TaNb2P3 [P-6m2], neutral P-on-Nb antisite, 24-atom cell, from the pure elements by DFT (PBE) => formation energy 4.5 eV
NaCrSSe [R3m], neutral missing S atom (V$_{\mathrm{S}}$), 28-atom supercell, elemental reference states by DFT (PBE) => formation energy 3.1 eV
NiBi2TiS6 [R3] by DFT (PBEsol) (remark: not the ground state) => calculated gap between filled and empty levels 0.000 eV
Hf$_{3}$SnSe$_{2}$S$_{6}$, neutral missing S atom (V$_{\mathrm{S}}$) (next to 2 Hf and 1 Sn) in a sheet, 36-atom supercell, elemental reference states by DFT (PBEsol) => formation energy 1.5 eV
Li2TaNbO6 [Amm2], (010) surface, 6.6 Å film by DFT (PBEsol) => mean distance to the nearest neighbour 1.868 Å, distance between the film's outermost nuclei 6.079 Å, shortest distance between two atoms 1.816 Å
B6As [R-3m], (0001) surface, 7.9 Å film by HSE06 hybrid DFT => calculated band gap 2.2 eV [experiment: bulk B6As (R-3m): band gap = 3.47 eV]
O6 Ru1 Sc1 Sr2 [R-3, #148] by DFT (PBE) => volume 13 Å³ per atom
TiMoN$_{2}$ [P$\bar{6}$m2], (11$\bar{2}$0)-oriented surface, 5.7 Å thick film by DFT (PBE) => density of states within about 0.2 eV of the Fermi level 0.867 states/eV per atom
SnSi$_{2}$CGe$_{2}$ [P3m1], Bi substitutional on Sn (Bi$_{\mathrm{Sn}}$), 1 out of 4 by DFT-LDA (remark: doubtful) => substitution energy 1.4 eV
chromium niobate [I$\bar{4}$m2], (1 0 0)-oriented surface, 7.7 Å thick film by DFT (PBEsol) => electron affinity 4.6 eV
CsI, (110) film, about 11 Å thick, with Rb for the outermost Cs by AM05 => ionization potential 4.9 eV
Ge$_{5}$Sn [I$\bar{4}$m2], (1 0 0)-oriented surface, 8.2 Å film with H-terminated surfaces by DFT (PBEsol) => distance between the film's outermost nuclei other than H 6.245 Å, shortest distance between two atoms other than H 2.442 Å
zinc-blende gallium(III) nitride, (1 1 0)-oriented surface, 4.8 Å thick film by HSE06 hybrid DFT => calculated smallest direct gap 2.739 eV [experiment: bulk GaN (zincblende, F-43m): band gap = 3.23 eV (direct, modulated photoreflectance)]
ordered Sn$_{0.5}$Ge$_{0.5}$O [P4/nmm], neutral missing O atom (V$_{\mathrm{O}}$) (next to 4 Ge), 32-atom supercell by DFT-LDA => calculated gap between filled and empty levels 0.057 eV
stannous oxide [Pmn2$_{1}$], N substitutional on O (N$_{\mathrm{O}}$), 1 out of 16 by PBE+D3(BJ) (remark: doubtful) => net spin moment of the cell 0.380 μB, largest spin moment on one atom 0.076 μB
NbS$_{2}$Cl$_{2}$ [C2/m], free-standing 2D crystal, 1L by HSE06 hybrid DFT => calculated smallest direct gap 2.680 eV
ScAlCO [P63mc] by DFT (PBEsol) => calculated widest gap near the Fermi level 1.170 eV, calculated gap between filled and empty levels 1.170 eV
TiGeSi [F222] by SevenNet-0 (machine-learned potential) => volume 15 Å³ per atom
2H-tungsten telluride, free-standing 2D crystal, 4 layers thick by HSE06@PBE (remark: doubtful: the step to a band edge, which was taken from another method's bands, may not hold here) => calculated band gap 1.3 eV [experiment: WTe2 (1T', 6-layer polytype): band gap = 0.06 eV (quantum spin Hall monolayer on bilayer graphene/6H-SiC, scanning tunneling spectroscopy)]
MnRuP$_{2}$ [Pmc2$_{1}$], (0 1 0)-oriented surface, 12.2 Å thick film by DFT (PBE) => net magnetic moment 0.2 μB per atom
ordered Hf$_{0.4}$Zr$_{0.6}$N [C2/m], neutral H at an interstitial site (H$_{\mathrm{i}}$), 30-atom supercell, elemental reference states by r2SCAN+SOC (remark: doubtful: it includes the strain energy of another functional's geometry) => formation energy 1.3 eV
BiSbSeTe$_{2}$ [C2/m], free-standing 2D crystal, 2 layers thick by PET-OMAD-S+D3(BJ) (machine-learned potential) => cleavage energy 0.7 J/m²
SiC [P63/mmc], (11-20) surface, 8.6 Å film by DFT (PBE) (remark: doubtful: it includes the strain energy of another functional's geometry) => surface energy 2.6 J/m² [experiment: SiC (hexagonal, P63mc): mean surface energy = 3 J/m²]
Cd$_{3}$S$_{2}$Se [I$\bar{4}$m2], P substitutional on Se (P$_{\mathrm{Se}}$), 1 out of 5 by r2SCAN meta-GGA => net spin moment of the cell 1 μB, largest spin moment on one atom 0.249 μB
Hf$_{2}$Sn$_{2}$PtSe$_{10}$ [P3m1] by DFT (PBE) (remark: doubtful: it includes the strain energy of another functional's geometry) => formation energy -0.7 eV per atom
SnSiGeO$_{6}$ [P1], neutral missing O atom (V$_{\mathrm{O}}$) (site 5 of 6), 27-atom supercell by PBE+D3(BJ) => calculated widest gap near the Fermi level 2.963 eV, calculated gap between filled and empty levels 2.963 eV
anticotunnite rubidium sulphide, (0 1 0)-oriented surface, 10.1 Å thick film by PBE0@PBE => calculated smallest direct gap 3.137 eV
AgCuGa$_{2}$O$_{4}$ [P$\bar{6}$m2] by SevenNet-0+D3(BJ) (machine-learned potential) => formation energy -1.3 eV per atom
CSi$_{5}$ [C2/m] by DFT (PBEsol) => density of states within about 0.4 eV of the Fermi level 0.094 states/eV per atom
TaMoSe$_{4}$ [P$\bar{6}$m2], Nb substitutional on Ta (Nb$_{\mathrm{Ta}}$), 1 out of 4 by LAK (remark: doubtful: it includes the strain energy of another functional's geometry) => substitution energy -0.2 eV
HfZr2W3N6 [P-6] by PET-OMat-S (machine-learned potential) => elastic constant C44 155.2 GPa, highest zone-centre vibration of the computed cell 652.2 cm⁻¹, energy of mixing from HfWN2 and ZrWN2 in the P-6 structure 8.275 meV/atom, Poisson's ratio (Hill average) 0.277, longitudinal speed of sound in a polycrystal 6.369 km/s, transverse speed of sound in a polycrystal 3.537 km/s
GaAl2N3 [Cmc21], (100) surface, 4.7 Å film by RPBE => ionization potential 5.3 eV